We ran DFT-PBEsol on Ni3Co4Fe7 in P4/mmm and found that its electronic density of states near the Fermi level (within about 0.4 eV) is 1.055 states/eV per atom, its spin polarisation of the electronic states near the Fermi level is -68.14 % and its highest spin moment of any atom is 2.720 Bohr magnetons. When RuMoGe2 in P21 is calculated with DFT-PBE, the electronic density of states near the Fermi level (within about 0.2 eV) is 0.646 states/eV per atom. We ran HSE06@PBE on a nanosheet of beta-GaSe (2 layers) and found that its valence band maximum below the vacuum level is 5.9 eV. In experiments on GaSe (phase not stated), the ionisation energy is 5.4 eV. When a nanosheet of FeMnP2Te6 is calculated with DFT-PBE (remark: doubtful: the cell and its end members may not have kept one structure), the mixing energy relative to isostructural FePTe3 and MnPTe3 sheets is 3.645 meV atom⁻¹. When TiMoWNiGe8 in Pm is calculated with PET-OMat-S (machine-learned potential), the vt (polycrystal) is 2.814 km/s and the Debye temperature ΘD from the average sound velocity is 367.1 K. We ran DFT-PBEsol on ordered Mg0.25Cd0.75O in P3m1 and found that its mean atomic volume is 15 Å³ per atom. We ran PET-OMat-S (machine-learned potential) on a neutral C vacancy (site 2 of 3) in GeSi8C3 in Cm (36-atom cell, from the pure elements) and found that its defect formation energy is 1.0 eV. When the (100) surface of LaRhSi3 in I4mm (8.5 Å film) is calculated with DFT (r2SCAN), the mean distance to the closest neighbouring atom is 2.526 Å, the slab thickness between the outermost nuclei is 6.420 Å and the minimum distance between any two atoms is 2.291 Å. We ran hybrid DFT (HSE06) on a nanosheet of ordered GaSe0.5S0.5 and found that its theoretical E_gap is 3.1 eV. We ran DFT-PBEsol on ZrP in Fm-3m (remark: doubtful: the k-mesh, or the interpolation on it, may be too coarse) and found that its electronic density of states near the Fermi level (within about 0.4 eV) is 0.458 states/eV per atom. We ran DFT-PBEsol on the (100) surface plane of La2BaCl8 in C2/m (4.2 Å film) and found that its surface energy σ is 0.3 J/m². We ran DFT (r2SCAN) on substitutional magnesium on the aluminum site in Al4GaCuO8 in F-43m (1 in 8) and found that its electronic density of states near the Fermi level (within about 0.4 eV) is 0.208 states/eV per atom. When the (110) surface plane of B3 MgSe (4.2 Å film) is calculated with HSE06@PBE, the valence band maximum below the vacuum level is 7.1 eV. When AlGaNP in R3m is calculated with DFT-PBEsol, the a is 3.428 Å and the c-axis lattice parameter is 17.87 Å. We ran DFT (r2SCAN) on a nanosheet of ordered CrOBr0.5Cl0.5 and found that its valence band maximum below the vacuum level is 6.2 eV. When a nanosheet of NbHfS4 in P2/m (4 layers) is calculated with DFT (LDA), the theoretical E_gap is 0.0 eV.